Calculated properties

## Y5Si3 (P63/mcm)
r²SCAN+rVV10 results
mean surface energy of the equilibrium shape: 1.47 J/m²
share of the equilibrium shape on its main form of face: 24 %
flatness of the equilibrium shape: 1.22
elongation of the equilibrium shape: 1
sphericity of the equilibrium shape: 0.97
formation energy of a 5 nm particle: -0.524 eV per atom

## Ca₃Ga₃N₅ (P1̄)
DFT-PBEsol results
mean surface energy of the equilibrium shape: 1.10 J/m²
share of the equilibrium shape on its main form of face: 19 %
flatness of the equilibrium shape: 1.06
elongation of the equilibrium shape: 1.29
sphericity of the equilibrium shape: 0.91
formation energy of a 5 nm particle: -0.648 eV per atom

## CeNi₂Ga (Pnma)
r²SCAN+rVV10 results
mean surface energy of the equilibrium shape: 1.651 J/m²
share of the equilibrium shape on its main form of face: 16 %
flatness of the equilibrium shape: 1.01
elongation of the equilibrium shape: 1.15
sphericity of the equilibrium shape: 0.97
formation energy of a 5 nm particle: -0.265 eV per atom

## HgGaSbTe (Pmm2)
r²SCAN+rVV10 results
mean surface energy of the equilibrium shape: 0.39 J/m²
share of the equilibrium shape on its main form of face: 56 %
flatness of the equilibrium shape: 1.01
elongation of the equilibrium shape: 1.12
sphericity of the equilibrium shape: 0.93
formation energy of a 5 nm particle: -0.043 eV per atom

## CuGeAsTe (Pmn2₁)
r²SCAN+rVV10 results
mean surface energy of the equilibrium shape: 0.60 J/m²
flatness of the equilibrium shape: 1.125
elongation of the equilibrium shape: 1.07
sphericity of the equilibrium shape: 0.93
formation energy of a 5 nm particle: 0.042 eV per atom

## MgHf₄N₅ (I4/m)
DFT-PBEsol results
mean surface energy of the equilibrium shape: 1.68 J/m²
flatness of the equilibrium shape: 1
elongation of the equilibrium shape: 1.01
sphericity of the equilibrium shape: 0.81
formation energy of a 5 nm particle: -1.604 eV per atom

## Nb4CoSi (P4/mcc)
DFT-PBEsol results
mean surface energy of the equilibrium shape: 2.696 J/m²
flatness of the equilibrium shape: 1.02
elongation of the equilibrium shape: 1
sphericity of the equilibrium shape: 0.97
formation energy of a 5 nm particle: -0.068 eV per atom

## Ni (Fm-3m)
DFT-r2SCAN results
mean surface energy of the equilibrium shape: 2.269 J/m²
flatness of the equilibrium shape: 1
elongation of the equilibrium shape: 1
sphericity of the equilibrium shape: 0.93
formation energy of a 5 nm particle: 0.191 eV per atom
observed: mean surface energy 1.73 J/m²

## Ag₃PS₄ (Pmn2₁)
r²SCAN+rVV10 results
mean surface energy of the equilibrium shape: 0.38 J/m²

## Rb₅As₂Br₂ (C2/m)
r²SCAN+rVV10 results
mean surface energy of the equilibrium shape: 0.23 J/m²
share of the equilibrium shape on its main form of face: 31 %
flatness of the equilibrium shape: 1.16
elongation of the equilibrium shape: 1.17
formation energy of a 5 nm particle: -1.048 eV per atom

## Sc₃Zr₂In₃ (P6₃/mcm)
DFT-r2SCAN results
mean surface energy of the equilibrium shape: 1.33 J/m²
share of the equilibrium shape on its main form of face: 31 %
flatness of the equilibrium shape: 1.025
elongation of the equilibrium shape: 1
sphericity of the equilibrium shape: 0.97
formation energy of a 5 nm particle: -0.141 eV per atom

## CaSnGeO₅ (P1̄)
DFT-r2SCAN results
mean surface energy of the equilibrium shape: 1.20 J/m²
share of the equilibrium shape on its main form of face: 33 %
flatness of the equilibrium shape: 1.5
elongation of the equilibrium shape: 1.063
sphericity of the equilibrium shape: 0.88
formation energy of a 5 nm particle: -2.172 eV per atom